cubic Y12Pd6In (space group Im-3, cubic); r2SCAN; electron occupation of the 4d subshell per yttrium atom 1.9; normalized first moment of the occupied Y 4d projected density of states about EF -1.50 eV; electron occupation of the 4d subshell per palladium atom 9.3; normalized first moment of the occupied Pd 4d projected density of states about EF -3.56 eV; electron occupation of the 5s subshell per indium atom 1.2; normalized first moment of the occupied In 5s projected density of states about EF -5.52 eV
rhombohedral BaNiIrCu (space group R3m, rhombohedral); r2SCAN; N(EF) including spin-orbit coupling 0.42 per eV per atom
tetragonal YScCu2As4 (space group P4mm, tetragonal); r2SCAN; second-order elastic constant C11 183 GPa; second-order elastic constant C12 68.4 GPa; second-order elastic constant C13 61.7 GPa; second-order elastic constant C33 146 GPa; second-order elastic constant C44 45.0 GPa; second-order elastic constant C66 62.0 GPa
SrSc2F8 (space group C2/m); r2SCAN shifted to the HSE06 gap; direct absorption onset at α = 1 μm⁻¹ 8.32 eV; theoretical E_onset − Eg 0.21 eV; direct absorption onset at α = 10 μm⁻¹ 8.90 eV; linear absorption coefficient (direct transitions, 589 nm) 0.00 per μm; ideal PCE at 0.5 μm absorber thickness (direct transitions only) 0.0 %
chalcopyrite CuGaTe2; r2SCAN; r2SCAN Eg w/o SOC 0.79 eV; vs expt.: band gap = 1.24 eV (300 K, p-type)
orthorhombic LiHfSnS4 (space group Imma, orthorhombic); r2SCAN; DOS at the Fermi level 0.25 per eV per atom
triclinic C15H9N3O2 (space group P-1, triclinic); r2SCAN+rVV10 shifted to the HSE06 gap; direct absorption onset at α = 1 μm⁻¹ 3.38 eV; theoretical E_onset − Eg 0.04 eV; direct absorption onset at α = 10 μm⁻¹ 3.39 eV; linear absorption coefficient (direct transitions, 589 nm) 0.00 per μm; ideal PCE at 0.5 μm absorber thickness (direct transitions only) 1.8 %
V2GeN (space group P63/mmc); r2SCAN; unscreened free-carrier plasma energy ħω_p 3.46 eV; smallest eigenvalue of the unscreened plasma frequency tensor 2.79 eV; lowest plasmon frequency 17.05 eV; −ε′/ε″ (633 nm) 0.25; solar absorptivity of the opaque material 41 %; VLT (10 nm film) 29 %
hexagonal AuPbSb (space group P63mc, hexagonal); r2SCAN+rVV10; formation enthalpy -0.1 eV/atom
tetragonal HfVO4 (space group I41md, tetragonal); HSE06; theoretical Eg (direct) 2.46 eV; theoretical energy gap including spin-orbit interaction 2.46 eV
orthorhombic Si2N3H (space group Cmc21, orthorhombic); r2SCAN; electron occupation of the 3p subshell per silicon atom 1.1; VBM-referenced center of mass of the occupied Si 3p partial DOS -4.68 eV; electron occupation of the 2p subshell per nitrogen atom 4.6; VBM-referenced center of mass of the occupied N 2p partial DOS -3.44 eV; electron occupation of the 1s subshell per hydrogen atom 0.4; VBM-referenced center of mass of the occupied H 1s partial DOS -5.75 eV
monoclinic Sr4RhTi3O12 (space group C2/m, monoclinic); r2SCAN; atomic volume 12 A^3/atom
triclinic C6H10Ag2I2N2S2 (space group P-1, triclinic); r2SCAN+rVV10; second-order elastic constant C24 2.8 GPa; second-order elastic constant C25 0.0 GPa; second-order elastic constant C26 0.5 GPa; second-order elastic constant C34 3.5 GPa; second-order elastic constant C35 3.9 GPa; second-order elastic constant C36 1.2 GPa
orthorhombic Rb2AgCaI5 (space group Cmc21, orthorhombic); r2SCAN+rVV10; minimum Ag–I interatomic distance 2.76 angstrom; minimum Ca–I interatomic distance 3.09 angstrom; minimum Rb–I interatomic distance 3.55 angstrom
monoclinic Cu2AgZn6 (space group C2/m, monoclinic); r2SCAN; DOS at the Fermi level 0.18 per eV per atom
C20H17N3 (space group P21); HSE06; theoretical Eg 2.3 eV
hexagonal Hf4AlC2O (space group P-6m2, hexagonal); r2SCAN; mean Hf Bader volume 13.1 Å³; mean Al Bader volume 23.2 Å³; mean C Bader volume 13.3 Å³; mean O Bader volume 12.6 Å³
monoclinic BaSrCuO3 (space group C2/m, monoclinic); HSE06; theoretical Eg (direct) 3.24 eV
C28H30O2S2 (space group P-1); r2SCAN+rVV10; minimum C–H interatomic distance 1.08 angstrom; minimum C–O interatomic distance 1.22 angstrom; first-neighbor distance r(C–C) 1.37 angstrom; minimum C–S interatomic distance 1.70 angstrom
monoclinic Ca2Mg3Au4 (space group P21/c, monoclinic); r2SCAN; theoretical energy gap including spin-orbit interaction 0.00 eV
Y3Mg2Zn2 (space group C2/m); r2SCAN; electron occupation of the 4d subshell per yttrium atom 2.6; normalized first moment of the occupied Y 4d projected density of states about EF -1.27 eV; electron occupation of the 3d subshell per zinc atom 9.9; normalized first moment of the occupied Zn 3d projected density of states about EF -7.13 eV
hexagonal ScIrSn (space group P-62m, hexagonal); r2SCAN; mean Sc Bader volume 10.7 Å³; mean Ir Bader volume 25.5 Å³; mean Sn Bader volume 20.2 Å³
Cs3TlO2 (space group Pmmn); r2SCAN+rVV10; DOS effective mass m*_DOS (holes) 6.0 m0; effective DOS Nv (T = 300 K) 3.7e+20 cm⁻³; E(VB) − E(VB−1) 0.00 eV
Sr3Ni2Cu4P6 (space group Immm); r2SCAN; average Bader charge of Sr 1.41 e; average Bader charge of Ni 0.10 e; average Bader charge of Cu 0.20 e; average Bader charge of P -0.87 e
C18H10S2 (space group P21/c); r2SCAN; r2SCAN Eg w/o SOC 2.10 eV
cubic NiPdIn2 (space group Fm-3m, cubic); r2SCAN; atomic volume 16 A^3/atom
hexagonal Lu2O2Se (space group P63/mmc, hexagonal); r2SCAN; electron occupation of the 4p subshell per selenium atom 4.7; VBM-referenced center of mass of the occupied Se 4p partial DOS -2.19 eV
monoclinic RbPuSnS3 (space group P21/m, monoclinic); r2SCAN+rVV10; atomic volume 31 A^3/atom
La4Pd3Cu (space group Pmm2); r2SCAN; reflectance at a wavelength of 450 nm 40 %; reflectance at a wavelength of 550 nm 49 %; reflectance at a wavelength of 633 nm 52 %; reflectance at a wavelength of 650 nm 52 %
La2ScPd3Al4 (space group P-4m2); r2SCAN; width of the energy range where the principal components of Re ε differ in sign 0.00 eV; average imaginary part of the interband relative permittivity (800–2500 nm) 41
tetragonal KAg2SbS4 (space group I-42m, tetragonal); r2SCAN+rVV10; electron occupation of the 3p subshell per potassium atom 6.0; VBM-referenced center of mass of the occupied K 3p partial DOS -13.65 eV; electron occupation of the 4d subshell per silver atom 9.8; VBM-referenced center of mass of the occupied Ag 4d partial DOS -3.61 eV; electron occupation of the 5s subshell per antimony atom 1.4; VBM-referenced center of mass of the occupied Sb 5s partial DOS -11.61 eV
triclinic CuGaCOCl4 (space group P-1, triclinic); r2SCAN+rVV10; average Bader charge of Cu 0.74 e; average Bader charge of Ga 1.65 e; average Bader charge of C 1.09 e; average Bader charge of O -1.17 e; average Bader charge of Cl -0.58 e